Computed values

Task: estimate the LAK result for monoclinic Ni4Fe3Mn in P2/m, monoclinic.
Answer: magnetic moment 1.83 μB per atom

In the lab, PdCo (Fm-3m) shows a saturation moment per atom of 1.16 μB (extrapolated to 0 K and infinite field, magnetic induction).
Q: What does LDA (VWN) give for rhombohedral PdCo in R-3m, rhombohedral?
A: The magnetic moment is 1.09 μB per atom.

Q: What does r²SCAN give for Ta4VCr2N7 in C2/m?
A: The magnetic moment is 0.46 μB per atom.

Q: What does r²SCAN give for orthorhombic FeMg3Si2O8 in Pmc21, orthorhombic (+2.25% uniaxial deformation along [010], cell otherwise fixed)?
A: The magnetic moment is 0.29 μB per atom.

Task: estimate the HSE result for a sheet of FePS4 (on the lattice of NiPS4).
Answer: magnetic moment 0.17 μB per atom

As measured, CoPt (L1_0, P4/mmm) has a saturation moment per atom of 0.95 μB (sample only partially ordered, neutron diffraction).
Q: What does GGA-PBE give for L11 CoPt in R-3m (spins alternating (0001) planes)?
A: The magnetic moment is 0.00 μB per atom.

Q: What does GGA-PBEsol give for FeTaO4 in F222 (+1.6% uniaxial strain along [100])?
A: The magnetic moment is 0.00 μB per atom.

Q: What does GGA-PBE give for FeCr2S2Se2 in C2/m (-1.6% biaxial strain in the (001) plane)?
A: The magnetic moment is 0.30 μB per atom.

Experiment gives BiFeO3 (perovskite) a saturation moment per atom of 0.01 μB (in a saturating field, 5 K, weak ferromagnetism of canted antiferromagnet, epitaxial film, SQUID magnetometry).
Task: estimate the GGA-PBEsol result for rhombohedral bismuth ferrite (BiFeO3) in R3m, rhombohedral (pressure: 2.5 GPa) (remark: doubtful).
Answer: magnetic moment 0.54 μB per atom

Q: What does GGA-PBE give for FeCu3Co4Mn4Ni4 in I4mm (at 10 GPa)?
A: The magnetic moment is 1.27 μB per atom.

Task: estimate the PBE0 result for trigonal Cd4MnS5 in P3m1, trigonal.
Answer: magnetic moment 0.50 μB per atom

Q: What does r²SCAN give for InVSe4 in P21/c (spins ferromagnetic)?
A: The magnetic moment is 0.32 μB per atom.